Task: estimate the GGA-PBE result for TlInAsBr [Fmmm] (+1.5% biaxial strain in the (001) plane).
Answer: largest In–ligand distance in the first coordination shell 3.076 Å and relative change in the (001) interplanar spacing -1.256 %

Q: What does GGA-PBEsol give for InGaAsSb [Pmm2] (+1.2% biaxial strain in the (100) plane)?
A: The largest In–ligand distance in the first coordination shell is 2.788 Å and the relative change in the (100) interplanar spacing is -0.746 %.

Task: estimate the GGA-PBE result for InGa3N2As2 [Pm, #6] (under uniaxial strain of -0.5% in the [010] direction).
Answer: largest In–ligand distance in the first coordination shell 2.665 Å and mean transverse strain ε_trans 0.134 %

Task: estimate the GGA-PBE result for In3AlP2As2 [Pmm2] (-1.5% biaxial strain in the (001) plane).
Answer: largest In–ligand distance in the first coordination shell 2.640 Å and relative change in the (001) interplanar spacing 1.542 %